formula & symmetry & theory & result \\
\hline
Mg1 Te5 Zn4 & P3m1 & r²SCAN+rVV10 shifted to the HSE06 gap & long-wavelength limit of the optical refractive index n$_{∞}$ 2.62; optical permittivity ε$_{opt}$ 6.87; refractive index at a wavelength of 589 nm 2.86; long-wavelength birefringence 0.009; birefringence at 589 nm 0.005; optical absorption edge at 1 μm⁻¹ (direct transitions only) 2.43 eV \\
C$_{2}$H$_{6}$N$_{8}$O$_{3}$Pb & P2$_{1}$/c & DFT-HSE06 & theoretical VBM–CBM gap 5.26 eV \\